{"formula": "AlIn3Ga4P6Sb2", "sg": "Pm", "xc": "PET-OMat-S (machine-learned potential)", "ΔE_f [eV atom⁻¹]": -0.26}